At the r2SCAN+D3(BJ)-ATM+SOC level, YBS₃ (#12) shows a hole mass (harmonic mean over directions) of 0.769 m_e. At the BLYP level, Cu6AsN (Fm-3m) (remark: doubtful) shows a hole mass (harmonic mean over directions) of 1.688 m_e. At the r2SCAN level, Zn₂GeSiN₄ (#6) (remark: doubtful) shows a hole mass (harmonic mean over directions) of 1.144 m_e. According to r2SCAN, Ag₄Ge₂Te₅S (#8) (remark: doubtful: the gap is so narrow that the bands may be inverted) has a hole mass (harmonic mean over directions) of 0.664 m_e. According to vdW-DF2, Rb₄ClBr₃ (#221) has a hole mass (harmonic mean over directions) of 1.452 m_e, a shear modulus (Hill average) of 7.48 GPa, a Young's modulus (Hill average) of 19.27 GPa, an elastic constant C11 of 37.98 GPa and an elastic constant C12 of 3.73 GPa. At the AM05 level, lead zinc cadmium oxide (Pb₂Zn₃CdO₆) (#5) shows a hole mass (harmonic mean over directions) of 0.844 m_e. At the r2SCAN level, HfTiSnO6 (P312) shows a hole mass (harmonic mean over directions) of 1.250 m_e, a highest zone-centre vibration of the computed cell of 729.0 cm⁻¹ and an energy of mixing from Ti2SnO6 and Hf2SnO6 in the P-31m structure of 12.14 meV/atom. At the SCAN+rVV10 level, PoAlGaO4 (I-4m2) shows a hole mass (harmonic mean over directions) of 1.266 m_e. According to optB88-vdW, YAgTeSe (#35) has a hole mass (harmonic mean over directions) of 0.471 m_e and an energy of mixing from YAgSe2 and YAgTe2 in the P-421m structure of 8.755 meV/atom. At the PBEsol level, scandium indium yttrium nitride (Sc₂InYN₄) (#160) (remark: doubtful) shows a hole mass (harmonic mean over directions) of 0.406 m_e. At the PBEsol level, In₃BP₄ (#25) shows a hole mass (harmonic mean over directions) of 0.141 m_e, a shear modulus (Hill average) of 39.29 GPa, a Young's modulus (Hill average) of 100.8 GPa, a Poisson's ratio (Hill average) of 0.283 and a longitudinal speed of sound in a polycrystal of 5.265 km/s. At the PBEsol level, lithium bismuth fluoride (Li₅BiF₈) (#12) (remark: doubtful: it relaxed to a cell whose proportions differ from the given one's by over 8%) shows a hole mass (harmonic mean over directions) of 3.024 m_e, a shear modulus (Hill average) of 20.46 GPa, a Young's modulus (Hill average) of 53.73 GPa, a Poisson's ratio (Hill average) of 0.313 and a longitudinal speed of sound in a polycrystal of 4.277 km/s.